Calculated properties

Crystal & Symmetry & System & Theory & Remark & Result \\
\hline
clean β-Ga$_2$O$_3$(010) surface & - & C atom (bonded to 3 F and C; C-F 1.32 to 1.41 Å, C-C 1.50 Å) of intact adsorbed hexafluoroacetylacetone (enol), coverage 0.73 × 10¹⁴ cm⁻² & r2SCAN ΔSCF on r2SCAN+rVV10 geometries & not checked against measurements; the surface is metastable, as it has a lower form; at best metastable, as a reacted form is lower; a bond of the surface opens; less sure, as electrons probably drifted into a level that the hole pulls down & C 1s core-level shift (CLS) referenced to C in gas-phase hfacH bound to 3 F and C with bond lengths to heavy atoms of 1.34, 1.34, 1.34 and 1.52 Å -0.50 eV; final-state (screening) part of the C 1s shift (relative to C bonded to 3 F and C in gaseous Hhfac, 1.34, 1.34, 1.34 and 1.52 Å from its heavy neighbours) -1.18 eV \\
Rh & Fm$\bar{3}$m, cubic & In randomly substituted for Rh, 2.9 for every 100 atomic sites of the perfect crystal & PBEsol & - & crystallographic density D$_x$ 12.6 g/cm3; relative volume difference from the pristine crystal with the same number of sites (uncertain by 0.5 percentage points or more) 1.2 % \\
O-substituted two-Si-backed N dangling bond in the interface region of Si$_3$N$_4$ on polar Al$_{0.25}$Ga$_{0.75}$N surfaces & - & a-Si$_3$N$_4$/Al$_{0.25}$Ga$_{0.75}$N(000$\bar{1}$) N-face, interface 2, 1.8 Å into the a-Si$_3$N$_4$ & HSE06 & one site in one model; a metastable level; a nearby site is lower; a lower state of another sort isn't counted; the defect moves or rebonds away from this site; this method missed its lab check & -1/-2 CTL relative to the Al$_{0.25}$Ga$_{0.75}$N VBM 2.35 eV \\
hydroxylated wurtzite ZnO(0001), with 5.6 bridging OH per nm² & - & reaction O-H* + O-ZnCl* → (O)2Zn* + HCl (later ligand exchange; following O-H* + ZnCl2 → O-ZnCl* + HCl; the grafted Zn is bonded to one O and one OH of the surface), 1.08 nm² cell & r2SCAN+rVV10 & this method missed its lab check on barriers; the polar slab has an unscreened field; the saddle may be that of another motion & E$_a$ 2.63 eV; activation barrier for the reverse reaction, starting from the adsorbed products 0.12 eV; overall barrier E$_b$ (biggest climb from any state to a downstream state, up to and including desorption) 2.99 eV \\